First-principles data

[optB88-vdW on rev-vdW-DF2 geometries] clean Ru(10-10), ordered monolayer of the amine C4H11N (R-NH2 → RNH2*, R = butyl) (remark: not checked against measurements; a small difference, which magnifies errors): reaction energy per added molecule (on going from 3.49 to 4.36 per nm², negative if favourable) = -1.4 eV
[optB88-vdW on rev-vdW-DF2 geometries] bare wurtzite ZnO(10-10), ordered monolayer of the thiol C6H5F9S (R-SH → RS* + H*, R = 1H,1H,2H,2H-perfluorohexyl, H* on a surface anion) (remark: not checked against measurements; a small difference, which magnifies errors): reaction energy per added molecule (on going from 1.99 to 2.39 per nm², negative if favourable) = -2.0 eV, reaction energy per added molecule (on going from 2.39 to 2.98 per nm², negative if favourable) = -2.5 eV